Calculated properties

When monoclinic SSe$_{3}$Sn$_{4}$ (Cm) is calculated with DFT-HSE06 (remark: doubtful: it includes the strain energy of another functional's geometry), the excess enthalpy over a mechanical mixture of Cmcm SnSe and Cmcm SnS is 1.260 meV/atom.